Calculated properties

According to HSE06 hybrid DFT, triclinic H₂I₄Mn in P1̄ has a calculated smallest valence-to-conduction band separation at the same k-point of 3.47 eV and a calculated energy gap including spin-orbit interaction of 3.38 eV.

At the HSE06 hybrid DFT level, monoclinic BiNa₂S₄Sc in P2/m shows a calculated smallest valence-to-conduction band separation at the same k-point of 2.87 eV, a calculated energy gap including spin-orbit interaction of 2.22 eV and a calculated min. direct gap (incl. SOC) of 2.31 eV.

According to HSE06 hybrid DFT, trigonal AlLaNpO₆ in P3̄1c has a calculated smallest valence-to-conduction band separation at the same k-point of 3.75 eV.

At the HSE06 hybrid DFT level, cubic Cl₆Fr₂GdRb in Fm3̄m shows a calculated smallest valence-to-conduction band separation at the same k-point of 6.17 eV and a calculated energy gap including spin-orbit interaction of 6.02 eV.